Calculated properties

Formula & Symmetry & System & Functional & Remark & Specific surface energy [J/m2] \\
\hline
Hf₃GeSi₅ (110) & #22 & - & r²SCAN & - & 1.74 \\
Ir₅Ge₃ (101) & #140 & - & r²SCAN & - & 0.37 \\
Al₂NiLi (110) & #225 & nonmagnetic calculation & r²SCAN & - & 1.34 \\
Pt5In3 & Cmmm & (110) surface & r²SCAN & - & 1.28 \\
EuB2O4 & Pccn & (010) surface & r²SCAN & - & 0.39 \\
Al₃CuLa (110) & #107 & - & r²SCAN & - & 1.39 \\
ErRbS₂ (0001) & #166 & - & r²SCAN & - & 0.55 \\
PbW₉As₂ (001) & #123 & - & r²SCAN & - & 0.32 \\
Al₂CdSiP₄ (100) & #82 & - & r²SCAN+rVV10 & - & 1.18 \\
Al₅Ge (100) & #65 & - & r²SCAN & - & 0.85 \\
Sr4Ga6O12(O2) & R3 & (11-20) surface & r²SCAN & may be polar & 1.12 \\
La₂₃TcO₄₇F (100) & #6 & - & r²SCAN & may be polar & 0.77 \\
NiPtSi2 & Pmc21 & (111) surface, no spin & r²SCAN & - & 1.60 \\
IrPt₇O₁₅F (01-11) & #145 & - & r²SCAN & - & 1.66 \\
LiZnAlSb2 & P-4m2 & (100) surface & r²SCAN & - & 0.52 \\
Al₂FeY (041) & #63 & - & r²SCAN & - & 1.43 \\